Calculated properties

With r²SCAN+rVV10, we obtain for the Ge_{Te} defect in BiSbTe3 (P2/m) (ordered alloy, 2n site, 1 Sb + 2 Bi nearest neighbours at a mean 3.04 Å) a Q_Bader(Ge), q = 0 of -0.05 e and a Q_Bader(Ge), q = -2 of -0.16 e.
With DFT-HSE06, we obtain for an interstitial H atom near the interface of Al2SiO5 with GaN(0001) (Ga-face (0001) GaN against a-Al2SiO5, interface 1, 1.8 Å into the amorphous side, neighbours 1 O (charge +1) or 1 Si (charge -1)) (remark: one site in one model; the H stays a proton, with its electrons on the stack's own atoms; this method missed its lab check) an A_iso(69Ga) of the atom with the highest spin population, q = 0 of 2830.2 MHz.
Calculations on initially bare tetragonal SrTiO3(001), SrO-ended, after adsorbing 9.9 HF per nm² (1.21 nm² cell) with r²SCAN+rVV10 (remark: a rebuilt layer, which a real surface needn't reach; from a provisional projection) yield a ⟨ICOHP⟩ of intact Ti–O back bonds, before modification, surface Ti sites taking up 1 added F of -4.44 eV and a post-modification mean ICOHP of surviving back bonds to O at surface Ti bonded to 1 added F of -4.85 eV.
Calculations on Al on Mg's site next to a vacancy of Mg in MgO (Fm-3m) (charge 0, spin 1/2, about Cs symmetry, nucleus: Mg with 6 O at 2.00 to 2.22 Å, 2.22 Å from the atom with the most spin) with PBEsol on HSE06 geometries (remark: HSE06, which gave the structure, may spread the hole too far; its structure isn't quite that of the measured centre; the isotropic part lacks core polarization) yield a ²⁵Mg isotropic hyperfine coupling constant of 2.61 MHz and an anisotropic ²⁵Mg hyperfine coupling constant b (A∥ = a + 2b) of -0.50 MHz.
With ωB97X-D3(BJ), we obtain for gaseous Nb(SiMe3)Cl4⁺ (doublet, rearranged, cation of: tetrachloro(trimethylsilyl)niobium) a zero-point vibrational energy (ZPVE) of 3.212 eV.
With r²SCAN+rVV10//rev-vdW-DF2, we obtain for the surface reaction CH3CH2I_ads → CH2CH2I_ads + H_ads on Mo(110) with 1.8 × 10¹⁴ cm⁻² of preadsorbed CH2CHCHCH2 (slab area 1.12 × 10⁻¹⁴ cm² per cell) (remark: the same calculation in rev-vdW-DF2 missed its lab check on clean surfaces' barriers; an adsorbed state may be short-lived; the layer has a lower arrangement that the search missed; the saddle is mainly another motion than the bond's breaking; further bonds break past the saddle) a transition-state energy relative to the separately adsorbed products of 0.78 eV.
With HSE06 on r²SCAN geometries, we obtain for an O atom (bonded to 4 In; 2.80 Å from the defect) at interstitial H (charge +1; as a hydroxyl; nearest metals Zn at 2.4 Å, In at 2.6 Å, In at 2.7 Å, In at 2.8 Å and Zn at 2.8 Å) in amorphous InZnO_x (In/Zn = 5/1) (remark: such values missed their lab check; a learned potential made the glass) a nuclear quadrupole coupling constant C_Q of ¹⁷O of 4.07 MHz.
With rev-vdW-DF2, we obtain for the band of the Si-O stretch of O bonded to Hf and Si (mixed with the Hf-O stretch of O bonded to Hf and Si; one mode per cell) at the reacting site after the step O-HfCl3* + H2Se → O-HfCl2(SeH)* + HCl (earlier: HfCl4 binds at O-H and loses Cl as HCl) on SiO2(101) (α-cristobalite, 4.9 single silanols/nm²) (computational cell 1.6 nm² in area) (remark: not checked against measurements; the product may have lower forms) an integrated IR absorption intensity per cell, polarised along the surface normal of 260 km/mol.
Calculations on the reaction Ga(CH3)2* + H* → GaCH3* + CH4(g) (elimination from an adsorbed fragment; the group's CH3 leaves with the other site's H) at neighbouring atoms of two dimers in one row (Ge-Ga(CH3)2 and Ge-H) on otherwise hydrogen-terminated Si(001)-2×1 surface (simulation box cross-sectional area: 2.36 nm2) with RPBE//r²SCAN+rVV10 (remark: not checked against measurements) yield an energy barrier of 1.72 eV and an activation barrier for the reverse reaction, starting from the adsorbed products of 1.83 eV.
With r²SCAN molecular dynamics, we obtain for one impact of a neutral 25 eV Ar atom on initially bare TiN(100), after adding 8.4 Cl per nm² (θi = 0°, b = 1.36 Å from Cl at +2.2 Å and 1.01 Å from N at −0.3 Å relative to the top, T_slab = 0 K) (remark: one trajectory, not a mean) an end-of-run kinetic energy of the non-escaping atoms at t = 257 fs of 7.24 eV, a potential energy change at the end of the simulation (257 fs) of 9.25 eV and an E_diss (damping into the surrounding solid, end of the 257 fs run) of 6.16 eV.
With PBEsol ΔSCF on HSE06 geometries, we obtain for an O atom (bonded to 1 Si at 1.65 Å, 1 Hf at 2.08 Å and 1 Zr at 2.31 Å; 3.2 Å from the defect's centre; 0.9 Å into the orthorhombic Hf0.5Zr0.5O2 from the interface) at an O vacancy (charge +2; 1.9 Å into the amorphous SiO2 from the interface) in a stack of layer of (100)-oriented o-Hf0.5Zr0.5O2 with an amorphous SiO2 underlayer (remark: atoms' shifts narrowly missed their lab check; one small model of the interface; the alloy is an ordered stand-in; includes a wider rearrangement of the stack; atoms move off their sites; the defect has rebonded away from its first site) an O 1s core-level shift relative to the same atom in the defect-free structure of 1.30 eV, an initial-state component of the O 1s CLS vs. the same atom in the defect-free cell of 0.68 eV and an O 1s ΔBE, final-state part (with defect minus without, same atom) of 0.62 eV.
Calculations on Ce-substituted In2O3 (Ia-3, 6.25% of the In sublattice, dopant concentration 1.9×10²¹ cm⁻³) (neutral impurity under periodic boundary conditions, site surrounded by 6 O, site-symmetry group 2, cell held at the undoped r2SCAN lattice, without spin-orbit coupling) with HSE06 on r²SCAN geometries (remark: not checked against measurements) yield a theoretical energy gap of the pure host crystal of 2.587 eV.
Calculations on a pair of neutral V and Co atoms in vacuum (lowest state found, impact parameter b = 0, vs. Ecm) with scalar-relativistic CCSD(T) (remark: not checked against measurements; a point of its curve is missing; less sure, as one determinant describes the pair poorly) yield an internuclear separation at closest approach for E = 10 eV of 1.265 Å.
With DFT-r2SCAN, we obtain for Ru (Fm-3m) (under uniaxial compression along [100], all other stress components relaxed) (remark: run without spin, though a magnetic state lies lower at the highest stress) a compressive true stress σ_true at 0.8% compressive strain of 2.73 GPa, a compressive true stress σ_true at 2% compressive strain of 6.87 GPa, a compressive true stress σ_true at 4% compressive strain of 14.6 GPa, a compressive true stress σ_true at 6% compressive strain of 23.4 GPa and a compressive true stress σ_true at 8% compressive strain of 32.4 GPa.
With r²SCAN on r²SCAN+rVV10 geometries, we obtain for the reaction Si-H + HCl → Si-Cl + H2 of one molecule with one Si-H bond in hydrogenated amorphous silicon, with 10% H (modelled as H12Si108) (lowest found in a search over such bonds) (remark: the same calculation in r2SCAN+rVV10 missed its lab check on reaction energies; a learned potential made the glass; some cells of the glass have a lower form) an E_products − E_reactants (free molecule and empty glass as reactants, byproduct removed to the gas phase) of -0.74 eV.
With PBEsol ΔSCF on r²SCAN+rVV10 geometries, we obtain for a Ta atom (bonded to 5 N, and to O of the surface) of intact adsorbed Ta(NMe2)5 on bare monoclinic ZrO2(-111) (coverage 0.75 per nm²) (remark: not checked against measurements; partly dissociated, with a bond stretched by over 18%; less sure for a transition metal in a compound) a core-level Ta 4f7/2 binding-energy shift relative to Ta bonded to 5 N in gaseous Ta(NMe2)5 of 0.80 eV.
With r²SCAN on HSE06 geometries, we obtain for a nearest-neighbor Ti_{Al}–Zr_{Al} pair in wurtzite AlN (P63mc) (charge -1, spin 1/2, about Cs symmetry, nucleus: Al with 4 N at 1.80 to 1.91 Å, 3.19 Å from the atom with the most spin, mean of 2 alike) (remark: the ground state is unsure) a quadrupole coupling constant CQ(²⁷Al) of -4.64 MHz and a Voronoi atomic spin population ρ of 0.006 electrons.
Calculations on Ta-substituted In2O3 (Ia-3, 1.56% of In atoms replaced, dopant density 4.8×10²⁰ cm⁻³) (neutral impurity under periodic boundary conditions, site surrounded by 6 O, site-symmetry group 2, cell held at the undoped r2SCAN lattice, without spin-orbit coupling) with LAK on r²SCAN geometries (remark: not checked against measurements; another form is close in energy, and other methods may prefer it) yield a VBM shift upon doping, with host-core alignment of -0.033 eV, an unfolded weight at the valence band edge Ev of 92 %, a fraction of the valence band edge state on tantalum of 0.0 %, an EC(doped) − EC(undoped) with the host cores aligned of -0.007 eV, a spectral weight retained by the conduction band edge of 99 % and a CBM weight on Ta of 0.4 %.
With RPBE//rev-vdW-DF2, we obtain for the reaction Ni(cyclo[CCHCHCHCH])(CH2CHCH2)* → Ni(CH2CHCH2)* + cyclo[CCHCHCHCH]* on Al-terminated Ni2Al3(10-11) (remark: an adsorbate's ring lies on the surface, and has nearly left its metal) an Ea from the adsorbed reactant of 0.34 eV.
Calculations on the removal of one surface atom as GeS(g) on S/Ge(100), coverage 0.8 S nm⁻², adsorbed on the clean p(2×2) buckled-dimer reconstruction (periodic surface cell, 1.28 nm² in area) with r²SCAN+rVV10 (remark: not checked against measurements; an upper bound) yield an E_removal (easiest site found, any ligands from the surface) of 3.44 eV.
Calculations on WSi2 (I4/mmm) (0.2 at% W above stoichiometry) with r²SCAN + dilute-defect thermodynamics (remark: this method missed its lab check on diffusion in compounds; uses lower magnetic states in which it wasn't relaxed; may not be converged with the cell's size) yield an effective activation energy for diffusion in the basal plane via the W antisite-vacancy pair at 300 °C (formation + migration) of 1.24 eV.
With r²SCAN on HSE06 geometries, we obtain for the Ge_{La} defect in hexagonal La2O3 (charge 0, spin 1/2, about C3v symmetry, nucleus: La with 7 O at 2.35 to 2.67 Å, 3.48 Å from the atom with the most spin, mean of 3 alike) (remark: this charge is never the stable one) a Voronoi atomic spin population ρ of 0.006 electrons.
With DFT-r2SCAN, we obtain for a Ga DB backed by three N atoms near the interface of SiO2 with the polar faces of Al0.25Ga0.75N (0.6 Å into the Al0.25Ga0.75N from interface 1, the metal face, (0001), of Al0.25Ga0.75N against SiO2, total charge 0, reaction: among the atoms of Ga-H + NH3, a step that breaks Ga-H, Ga-O and N-H and forms Al-N, Al-H, Ga-O and H-H) (remark: one path at one site in one model; the H2 is bound to the site; not checked against measurements) a ΔE = E_final − E_initial of 1.15 eV.
Calculations on an isolated [110] wire in vacuum, 0.48 nm in diameter, of ZrAl3 (I4/mmm) (Strukturbericht D0₂₃, 6 atoms per translational repeat, stoichiometry Al4Zr2, at 300 K, longitudinal current) with RPBE on rescaled r²SCAN geometries (remark: not checked against measurements; very sensitive to the Fermi level) yield a ballistic Landauer conductance of 1.44 G₀, a ballistic electrical conductance divided by cross-section area of 0.600 ×10¹⁵ S/m², a per-area ballistic conductance ratio (G/A)/(G/A)_bulk of 1.42, a fraction of bulk conductivity at the same constant scattering time of 0.639 and a ratio of majority-spin to total ballistic conductance of 39 %.